Calculated properties

When the reaction O-Mn(iPr-amd)* + NH3 → O-Mn(NH2)* + HiPr-amd (co-reactant's ligand exchange; following O-H* + Mn(iPr-amd)2 → O-Mn(iPr-amd)* + HiPr-amd; the grafted Mn is bonded to one O and one OH of the surface; iPr-amd = N,N'-diisopropylacetamidinato) on low-cristobalite SiO2(101) with 4.9 single silanol groups per square nanometre (1.63 nm² cell) is calculated with transition-state theory on RPBE//r2SCAN+rVV10 (remark: r2SCAN+rVV10 missed its lab check on barriers; a barrierless path may exist), the log10 of the rate coefficient in s⁻¹ for crossing the barrier out of the adsorbed state at 300 °C is 4.8 and the log10 of the rate coefficient in s⁻¹ for crossing the barrier out of the adsorbed state at 400 °C is 5.9.
When the etch step (*N)2(*NH)SiF + HF(g) → (*N)2SiF2···*NH2 (HF adding across the Si-N back bond (to *NH); biaxially strained by +4%) on NH2/NH-terminated β-Si3N4(0001) (6.0 NH2/nm², 6.0 NH/nm²) (1.62 nm² cell) is calculated with transition-state theory on HSE06-D3(BJ)//r2SCAN+rVV10 with a CCSD(T) cluster correction (remark: r2SCAN+rVV10 missed its lab check on barriers; a higher saddle may lie on the way), the common logarithm of the rate coefficient in s⁻¹ for crossing the barrier from the adsorbed state at 25 °C is -13.7, the common logarithm of the rate coefficient in s⁻¹ for crossing the barrier from the adsorbed state at 250 °C is -2.5 and the common logarithm of the rate coefficient in s⁻¹ for crossing the barrier from the adsorbed state at 600 °C is 3.4.